According to r²SCAN, NaLiSi4N6 [No. 144] has a strain at the best match to GaN(0001) that keeps its symmetry of 2.2 %, a smallest cell that fits GaN(0001) within 2% of 219 Å², a strain at the best simple match to GaN(0001) that keeps its symmetry of 2.2 % and a strain at the best simple match to GaN(0001) of 2.2 %.
According to r²SCAN, ZnCr5Se8 [No. 216] has a strain at the best match to GaN(0001) that keeps its symmetry of 14.7 %, a smallest cell that fits GaN(0001) within 2% of 141 Å², a strain at the best simple match to GaN(0001) that keeps its symmetry of 14.7 % and a strain at the best simple match to GaN(0001) of 14.7 %.